FePt2, (10-10) thin film, around 15 angstroms thick, outermost iron swapped out for manganese / GGA-PBEsol / magnetic moment 1.35 μB/atom
orthorhombic Sr2ZnAsBi (Cmc21, No. 36), neutral Sr monovacancy (VSr) (10-fold site), cell size N_atoms = 30 / r²SCAN (remark: doubtful: the result may have an error that comes from the set-up or the analysis) / mean outward shift of the defect site's first shell of neighbours 0.168 Å
tetragonal Mn2Fe2Co (I4/mmm, No. 139), neutral B interstitial defect (B_i), 25-atom host supercell, chemical potentials taken from the elemental phases / r²SCAN (remark: doubtful: the cells may be in different spin or electronic states, so their differences needn't come from the stated change) / formation energy 0.08 eV
triclinic Y6NiBr10 (P-1, No. 2), Br-site Se (SeBr) (site 4 of 5), sublattice concentration 1/20 / HSE / calculated widest gap near the Fermi level 0.590 eV / calculated gap between filled and empty levels 0.590 eV / net spin moment of the cell 1 μB / largest spin moment on one atom 0.149 μB